Calculated properties

According to r²SCAN on r²SCAN+rVV10 geometries, a C atom (in a molecule with no bond to the surface; bonded to 2 C and S) of intact adsorbed PhSH on α-cristobalite SiO₂(101) surface with 4.9 single silanol groups per nm² (surface concentration Γ = 0.61 nm⁻²) has an initial-state Bader charge of C (no core hole) of -0.21 e, a final-state partial charge on C from Bader analysis, including the charge of the core hole of -1.26 e and a core-hole-induced increase in the adsorbate's Bader electron count (overestimates CT) of 0.07. At the r²SCAN on r²SCAN+rVV10 geometries level, a C atom (in C9H24NO3Si, which has no bond to the surface; bonded to 2 H, C and Si) of reacted (3-aminopropyl)triethoxysilane (turned into C9H24NO3Si (with H from the slab, with no bond to the surface)) on Ru(0001), with a full layer of H in fcc hollows (coverage 0.63 per nm²) (remark: other products may be lower) shows an initial-state Bader charge of C (no core hole) of -0.76 e.